DFT results

r2SCAN run on CuSF (#2) finished: largest atomic moment = 0.46 μB, magnetisation = 0.00 T, size of the spin polarisation at Fermi level = 0.00 %
r2SCAN+U run on CuCo2O4 (I41/amd) finished: largest atomic moment = 0.67 μB, magnetisation = 0.00 T, lead of parallel spins over the best other order = -17 meV per magnetic atom
r2SCAN run on MnNa₂O₂ (#71) finished: largest atomic moment = 2.66 μB, magnetisation = 0.00 T, lead of parallel spins over the best other order = -68.6 meV per magnetic atom
r2SCAN+U run on Mn₂CoNiO₆ (#146) finished: largest atomic moment = 2.58 μB, magnetisation = 0.12 T, lead of parallel spins over the best other order = -59 meV per magnetic atom
r2SCAN run on Co₄W₂Ti₂CaNaGeAs₅ (#6) (remark: the magnetic order is undecided) finished: largest atomic moment = 0.41 μB, magnetisation = 0.00 T, size of the spin polarisation at Fermi level = 0.00 %, lead of parallel spins over the best other order = -1 meV per magnetic atom
r2SCAN run on AgIr3O8 (P2) finished: largest atomic moment = 0.40 μB, magnetisation = 0.00 T, size of the spin polarisation at Fermi level = 0.00 %, lead of parallel spins over the best other order = -8 meV per magnetic atom
r2SCAN run on Sc₃O (#182) (remark: the magnetic order is undecided) finished: largest atomic moment = 0.21 μB, magnetisation = 0.00 T, size of the spin polarisation at Fermi level = 0.00 %, lead of parallel spins over the best other order = -4 meV per magnetic atom
r2SCAN+U run on MgTiO2 (C2/m) finished: largest atomic moment = 1.16 μB, magnetisation = 0.00 T, lead of parallel spins over the best other order = -191 meV per magnetic atom
r2SCAN+U run on iron orthotantalate (#14) finished: largest atomic moment = 4.01 μB, magnetisation = 0.00 T, lead of parallel spins over the best other order = -92 meV per magnetic atom; vs lab value: FeTaO4 (P42/mnm): ordered moment 2.96 μB (for Fe, 77 K)
r2SCAN+U run on Sm7Mo7O30 (P-1) (remark: 4f moments left out; the magnetic order is undecided) finished: largest atomic moment = 1.81 μB, magnetisation = 0.06 T, lead of parallel spins over the best other order = 0.0 meV per magnetic atom
r2SCAN+U run on V₆Cr₂TlRbO₁₆ (#1) (remark: the magnetic order is undecided) finished: largest atomic moment = 2.39 μB, magnetisation = 0.47 T, lead of parallel spins over the best other order = 1 meV per magnetic atom
r2SCAN run on TaNiN₂ (#12) (remark: the magnetic order is undecided) finished: largest atomic moment = 0.89 μB, magnetisation = 0.00 T, size of the spin polarisation at Fermi level = 0.00 %, lead of parallel spins over the best other order = -1 meV per magnetic atom
r2SCAN run on GdY3O6 (Ia-3) (remark: the magnetic order is undecided) finished: largest atomic moment = 6.86 μB, magnetisation = 0.54 T, lead of parallel spins over the best other order = 0.0 meV per magnetic atom
r2SCAN run on MnSn2Sb3Te2 (R-3m) finished: largest atomic moment = 4.41 μB, magnetisation = 0.22 T, size of the spin polarisation at Fermi level = 18 %, lead of parallel spins over the best other order = 31 meV per magnetic atom
r2SCAN run on AlNb₂Ti (#40) (remark: the magnetic order is undecided) finished: largest atomic moment = 0.22 μB, magnetisation = 0.08 T, size of the spin polarisation at Fermi level = 1 %, lead of parallel spins over the best other order = 0.0 meV per magnetic atom
r2SCAN+U run on TaNi₂Bi₃O₉ (#14) finished: largest atomic moment = 1.69 μB, magnetisation = 0.00 T, lead of parallel spins over the best other order = -40.1 meV per magnetic atom
r2SCAN+U run on WIrO₆ (#148) finished: largest atomic moment = 0.63 μB, magnetisation = 0.00 T, size of the spin polarisation at Fermi level = 0.00 %, lead of parallel spins over the best other order = -83 meV per magnetic atom
r2SCAN run on Mn₂Np (#227) (remark: the magnetic order is undecided) finished: largest atomic moment = 4.05 μB, magnetisation = 0.42 T, size of the spin polarisation at Fermi level = 67 %; vs lab value: ordered moment 0.3 μB (Laves phase, polycrystal, for Np, 5 K, approximate, in applied field, neutron diffraction), saturation moment per atom 0.133 μB (Laves phase, polycrystal, 5 K, extrapolated to saturation)
r2SCAN+U run on V₂LuLaO₆ (#4) finished: largest atomic moment = 1.49 μB, magnetisation = 0.00 T, lead of parallel spins over the best other order = -7 meV per magnetic atom
r2SCAN run on Fe5Ni4Al (P4/m) finished: largest atomic moment = 3.03 μB, magnetisation = 1.71 T, size of the spin polarisation at Fermi level = 54 %, lead of parallel spins over the best other order = 60 meV per magnetic atom
r2SCAN+U run on K₂Cu₂Se₃O₉ (#14) finished: largest atomic moment = 0.71 μB, magnetisation = 0.00 T, lead of parallel spins over the best other order = -18 meV per magnetic atom
r2SCAN run on Be₂LaC₂ (#127) (remark: the magnetic order is undecided) finished: largest atomic moment = 0.11 μB, magnetisation = 0.08 T, size of the spin polarisation at Fermi level = 5 %, lead of parallel spins over the best other order = 1.4 meV per magnetic atom
r2SCAN run on π-ytterbium orthoborate (remark: the magnetic order is undecided) finished: largest atomic moment = 0.92 μB, magnetisation = 0.22 T, lead of parallel spins over the best other order = 0.0 meV per magnetic atom
r2SCAN run on NbCrMnO₆ (#149) finished: largest atomic moment = 2.43 μB, magnetisation = 0.00 T, lead of parallel spins over the best other order = -15.2 meV per magnetic atom